a-HfO2 with a surface OH coverage of 6.7 per nm², reaction O-H* + Mo(cht)(CO)3 → O-Mo(CO)3(cht·H)* (Mo(cht)(CO)3 = tricarbonyl(cycloheptatriene)molybdenum), 1.19 nm² supercell, gas pressure 10 Pa | transition-state theory on r²SCAN+rVV10 (remark: this method missed its lab check on sticking probabilities; a higher saddle may lie on the way; a lower path may exist; one patch of a glass that a learned potential made; the product can fall back, so it assumes a further step that takes 1 s; with estimated vibrations) | log₁₀ of the net reaction rate per surface site (s⁻¹) at 150 °C, side reactions ignored -8.2 | log₁₀ of the net reaction rate per surface site (s⁻¹) at 250 °C, side reactions ignored -9.7 | log₁₀ of the net reaction rate per surface site (s⁻¹) at 350 °C, side reactions ignored -10.8 | log₁₀ of the net reaction rate per surface site (s⁻¹) at 450 °C, side reactions ignored -11.5
SiOCH, modeled as methylated amorphous SiO2 with 2.8 Si-CH3 and 1.4 OH per nm², reaction CoCp(CO)2 → Co(C5H5)(CO)* + CO (CoCp(CO)2 = dicarbonyl(cyclopentadienyl)cobalt) at a full inhibitor layer of acetic acid (bound by AcOH + OH* → C2H3O2* + H2O; 0.7 per nm²), 1.45 nm² supercell, gas pressure 10 Pa | transition-state theory on ωB97M-V//r²SCAN+rVV10 (remark: not checked against measurements; its electronic state is in doubt; one patch of a glass that a learned potential made; the slab may have a lower form; with estimated vibrations) | log₁₀ of the net reaction rate per surface site (s⁻¹) at 150 °C, side reactions ignored -11.4 | log₁₀ of the net reaction rate per surface site (s⁻¹) at 250 °C, side reactions ignored -9.3 | log₁₀ of the net reaction rate per surface site (s⁻¹) at 350 °C, side reactions ignored -7.9
clean Ru(0001) surface, reaction [C2H3O2]* + Ru(C6H6)(chd) → [C2H3O2]Ru(C6H6)* + chd (Ru(C6H6)(chd) = (benzene)(1,3-cyclohexadiene)ruthenium) at a full inhibitor layer of acetic acid (bound by AcOH → C2H3O2* + ½ H2; 7.6 per nm²), less one molecule per cell,, 1.57 nm² supercell, gas pressure 10 Pa | transition-state theory on optB88-vdW//r²SCAN+rVV10 (remark: not checked against measurements; from a constrained structure, not a true saddle; with estimated vibrations) | log₁₀ of the net reaction rate per surface site (s⁻¹) at 150 °C, side reactions ignored -25.0 | log₁₀ of the net reaction rate per surface site (s⁻¹) at 250 °C, side reactions ignored -20.1 | log₁₀ of the net reaction rate per surface site (s⁻¹) at 350 °C, side reactions ignored -17.0
clean W(110) surface, reaction HfCp(OMe)3 → Hf(C5H5)(OMe)2* + OMe* (HfCp(OMe)3 = (cyclopentadienyl)trimethoxohafnium) at a full inhibitor layer of butanethiol (bound by BuSH → C4H9S* + ½ H2; 6.1 per nm²), 1.48 nm² supercell, gas pressure 10 Pa | transition-state theory on optB88-vdW//r²SCAN+rVV10 (remark: not checked against measurements; from a constrained structure, not a true saddle; the final products' energy is unknown; the inhibitors move aside, over an unknown barrier; with estimated vibrations) | log₁₀ of the net reaction rate per surface site (s⁻¹) at 150 °C, side reactions ignored -93.0 | log₁₀ of the net reaction rate per surface site (s⁻¹) at 250 °C, side reactions ignored -76.5 | log₁₀ of the net reaction rate per surface site (s⁻¹) at 350 °C, side reactions ignored -65.2
clean Cu(111) surface, reaction Ru(PhEt)(Et-chd) → Ru(Et-chd)* + PhEt* (Ru(PhEt)(Et-chd) = (1-ethyl-1,4-cyclohexadiene)(ethylbenzene)ruthenium) at a full inhibitor layer of aniline (bound by aniline → C6H6N* + ½ H2; 5.4 per nm²), 1.48 nm² supercell, gas pressure 10 Pa | transition-state theory on rev-vdW-DF2//r²SCAN+rVV10 (remark: not checked against measurements; a by-product's leaving isn't counted; a higher saddle may lie on the way; a surface atom is drawn up, over an unknown barrier; from a constrained structure, not a true saddle; the product can fall back, so it assumes a further step that takes 1 s; with estimated vibrations) | log₁₀ of the net reaction rate per surface site (s⁻¹) at 150 °C, side reactions ignored -33.1 | log₁₀ of the net reaction rate per surface site (s⁻¹) at 250 °C, side reactions ignored -29.1 | log₁₀ of the net reaction rate per surface site (s⁻¹) at 350 °C, side reactions ignored -26.4
bare (100) face of TiN, reaction [C2H5S]* + Ru(tmm)(CO)3 → [C2H5S]Ru(tmm)(CO)2* + CO (Ru(tmm)(CO)3 = tricarbonyl(trimethylenemethane)ruthenium) at a full inhibitor layer of diethyl disulfide (bound by Et2S2 → 2 C2H5S*; 2.8 per nm²), less one molecule per cell,, 1.78 nm² supercell, gas pressure 10 Pa | transition-state theory on r²SCAN+rVV10 (remark: not checked against measurements; a higher saddle may lie on the way; from a constrained structure, not a true saddle; other bonds change too; with estimated vibrations) | log₁₀ of the net reaction rate per surface site (s⁻¹) at 150 °C, side reactions ignored -21.8 | log₁₀ of the net reaction rate per surface site (s⁻¹) at 250 °C, side reactions ignored -17.8 | log₁₀ of the net reaction rate per surface site (s⁻¹) at 350 °C, side reactions ignored -15.0
hydroxylated hexagonal La2O3(0001), with 10.0 OH per nm², reaction O-H* + HfCl4 → O-HfCl3* + HCl at a full inhibitor layer of butanethiol (bound by BuSH + OH* → C4H9S* + H2O; 5.8 per nm²), 1.20 nm² cell, gas at 10 Pa | transition-state theory on HSE06-D3(BJ)//r²SCAN+rVV10 (remark: not checked against measurements; a higher saddle may lie on the way; from a constrained structure, not a true saddle; other bonds change too; the slab has a lower form; the surface has many forms, and lower ones may exist; with estimated vibrations) | log₁₀ of the net reaction rate per surface site (s⁻¹) at 150 °C, side reactions ignored -18.0 | log₁₀ of the net reaction rate per surface site (s⁻¹) at 250 °C, side reactions ignored -14.7 | log₁₀ of the net reaction rate per surface site (s⁻¹) at 350 °C, side reactions ignored -12.4
bare Pt(111), reaction Ru(EtCp)(dmpd) → Ru(EtCp)* + dmpd* (Ru(EtCp)(dmpd) = (2,4-dimethylpentadienyl)(ethylcyclopentadienyl)ruthenium), 1.07 nm² cell, gas at 10 Pa | transition-state theory on optB88-vdW//r²SCAN+rVV10 (remark: r2SCAN+rVV10 missed its lab check on sticking probabilities; a higher saddle may lie on the way; crowded by its periodic images; its electronic state is in doubt; the adsorbed molecule has a nearly broken bond; the saddle may be that of another motion; with estimated vibrations) | log₁₀ of the net reaction rate per surface site (s⁻¹) at 150 °C, side reactions ignored 0.1 | log₁₀ of the net reaction rate per surface site (s⁻¹) at 250 °C, side reactions ignored 2.7 | log₁₀ of the net reaction rate per surface site (s⁻¹) at 350 °C, side reactions ignored 3.2 | log₁₀ of the net reaction rate per surface site (s⁻¹) at 450 °C, side reactions ignored 2.9
Si0.5Ge0.5(100) with Si–Ge dimers each carrying OH on the Si and H on the Ge, the OH alternating sides along the row, reaction O-[C3H9Si]* + Ru(EtCp)2 → O-Ru(EtCp)* + [C3H9Si]EtCp (Ru(EtCp)2 = bis(ethylcyclopentadienyl)ruthenium) at a full inhibitor layer of (dimethylamino)trimethylsilane (bound by SiMe3(NMe2) + H* → SiC3H9* + C2H7N; 3.3 per nm²), 1.22 nm² supercell, gas pressure 10 Pa | transition-state theory on r²SCAN+rVV10 (remark: not checked against measurements; from a constrained structure, not a true saddle; one random arrangement of the alloy; the final products' energy is unknown; with estimated vibrations) | log₁₀ of the net reaction rate per surface site (s⁻¹) at 150 °C, side reactions ignored -75.5 | log₁₀ of the net reaction rate per surface site (s⁻¹) at 250 °C, side reactions ignored -61.2 | log₁₀ of the net reaction rate per surface site (s⁻¹) at 350 °C, side reactions ignored -51.5